DFT (r2SCAN) run on KSb4F13 (I-4, #82) finished: phonon frequency ω of the mode with the highest Raman intensity = 532 cm⁻¹, strongest Raman peak area as % of total spectral area = 17, differential Raman cross section per unit volume of the strongest line = 78 ×10⁻⁹ per cm per sr, Raman scattering efficiency integrated over the whole spectrum = 470 ×10⁻⁹ per cm per sr, average electronic dielectric constant = 2.58
r²SCAN+rVV10 run on AgCuCdSiTe4 (I-4, #82) finished: average on-site force constant of Ag = 59 N/m, average on-site force constant of Cu = 71 N/m, average on-site force constant of Cd = 68 N/m, average on-site force constant of Si = 169 N/m, average on-site force constant of Te = 124 N/m
DFT (r2SCAN) run on Li2PbO3 (C2/c, #15) finished: calculated bandgap = 1.59 eV
r²SCAN+rVV10 run on InGaSeS (P-3m1), at 300 K finished: phononic part of the thermal conductivity for heat flow along the crystallographic a axis = 20 W/(m·K), LTC along the b-axis = 20 W/(m·K), κL along c = 1.6 W/(m·K)